Q: What does r2SCAN give for LaYMg6 [R-3m]?
A: The rms group velocity of electrons at the Fermi energy is 5.76 10⁵ m/s, the unscreened plasma frequency along a is 3.86 eV, the plasma frequency along the b axis is 3.86 eV and the intraband plasma frequency for c-axis polarisation is 4.05 eV.

Q: What does r2SCAN give for Sc2SiAs [Cmcm]?
A: The rms group velocity of electrons at the Fermi energy is 4.56 10⁵ m/s, the unscreened plasma frequency along a is 2.46 eV, the plasma frequency along the b axis is 2.31 eV and the intraband plasma frequency for c-axis polarisation is 3.63 eV.

Task: estimate the r2SCAN result for Nb2Ga3 [Fdd2].
Answer: rms group velocity of electrons at the Fermi energy 4.09 10⁵ m/s, unscreened plasma frequency along a 3.72 eV, plasma frequency along the b axis 3.45 eV and intraband plasma frequency for c-axis polarisation 3.43 eV

Q: What does r2SCAN give for CuZnGa4 [P4/mmm]?
A: The rms group velocity of electrons at the Fermi energy is 10.78 10⁵ m/s, the unscreened plasma frequency along a is 8.33 eV, the plasma frequency along the b axis is 8.33 eV and the intraband plasma frequency for c-axis polarisation is 4.68 eV.

Q: What does r2SCAN give for Ti5Re4Al [P4/mmm]?
A: The rms group velocity of electrons at the Fermi energy is 4.69 10⁵ m/s, the unscreened plasma frequency along a is 5.50 eV, the plasma frequency along the b axis is 5.50 eV and the intraband plasma frequency for c-axis polarisation is 2.98 eV.

Q: What does r2SCAN give for ScZr2Ni [Cmcm]?
A: The rms group velocity of electrons at the Fermi energy is 2.56 10⁵ m/s, the unscreened plasma frequency along a is 2.75 eV, the plasma frequency along the b axis is 3.15 eV and the intraband plasma frequency for c-axis polarisation is 2.52 eV.

Task: estimate the r2SCAN result for Ti2Nb3 [I4/mmm].
Answer: rms group velocity of electrons at the Fermi energy 3.08 10⁵ m/s, unscreened plasma frequency along a 4.92 eV, plasma frequency along the b axis 4.92 eV and intraband plasma frequency for c-axis polarisation 3.29 eV

Q: What does r2SCAN give for MgCu4In [F-43m]?
A: The rms group velocity of electrons at the Fermi energy is 7.70 10⁵ m/s, the unscreened plasma frequency along a is 6.92 eV, the plasma frequency along the b axis is 6.92 eV and the intraband plasma frequency for c-axis polarisation is 6.92 eV.

Task: estimate the r2SCAN result for TiTaSi [Fddd].
Answer: rms group velocity of electrons at the Fermi energy 3.03 10⁵ m/s, unscreened plasma frequency along a 3.31 eV, plasma frequency along the b axis 3.95 eV and intraband plasma frequency for c-axis polarisation 2.05 eV

Q: What does r2SCAN give for Ca4GaSn3 [Pmm2]?
A: The rms group velocity of electrons at the Fermi energy is 5.14 10⁵ m/s, the unscreened plasma frequency along a is 1.96 eV, the plasma frequency along the b axis is 3.47 eV and the intraband plasma frequency for c-axis polarisation is 0.98 eV.

Task: estimate the r2SCAN result for Sc2HfN [P63/mmc].
Answer: rms group velocity of electrons at the Fermi energy 2.03 10⁵ m/s, unscreened plasma frequency along a 2.33 eV, plasma frequency along the b axis 2.33 eV and intraband plasma frequency for c-axis polarisation 1.75 eV

Task: estimate the r2SCAN result for NiIrB [P21/m].
Answer: rms group velocity of electrons at the Fermi energy 4.86 10⁵ m/s, unscreened plasma frequency along a 4.35 eV, plasma frequency along the b axis 6.82 eV and intraband plasma frequency for c-axis polarisation 5.08 eV